DFT results

Task: estimate the DFT-PBE result for the (11-20) surface of WMo2C3 (P-6m2) (8.6 Å film).
Answer: electronic DOS in a window of about ±0.2 eV centered on the Fermi energy 0.401 states/eV per atom

Task: estimate the DFT (LDA) result for the (0001) surface of Ni2In3 (P-3m1) (5.2 Å film).
Answer: electronic DOS in a window of about ±0.2 eV centered on the Fermi energy 0.581 states/eV per atom